Simulation summary

- monoclinic HfO2 in P21/c, C on O's site next to Nb on Hf's site, charge -2, spin 1/2, on the O site with 4 Hf at a mean 2.20 Å, about C1 symmetry, nucleus: O with 2 Hf at 2.03 to 2.09 Å and 1 Nb at 2.10 Å, 2.1 Å from the atom with the most spin: HSE06 hybrid DFT (remark: the sign means little, as η is near 1) quadrupole coupling eQVzz/h of ¹⁷O -1.51 MHz, field-gradient asymmetry η 0.92